First-principles data

Q: What does r²SCAN+U give for Mn2Cr3O10 (#136)?
A: The largest altermagnetic splitting is 0.27 eV, the mean altermagnetic splitting is 0.056 eV and the lead of the best altermagnetic order over the best other is 1.6 meV per magnetic atom.

Q: What does r²SCAN+U give for LiMoF4 (#109)?
A: The largest altermagnetic splitting is 0.08 eV, the mean altermagnetic splitting is 0.016 eV and the lead of the best altermagnetic order over the best other is 0.5 meV per magnetic atom.

Task: estimate the r²SCAN+U result for NdCrO3 (#62).
Answer: largest altermagnetic splitting 0.09 eV, mean altermagnetic splitting 0.017 eV and lead of the best altermagnetic order over the best other 7.2 meV per magnetic atom

Task: estimate the r2SCAN result for Mn2SnSeS3 (#38).
Answer: largest altermagnetic splitting 0.30 eV, mean altermagnetic splitting 0.070 eV and lead of the best altermagnetic order over the best other 1.7 meV per magnetic atom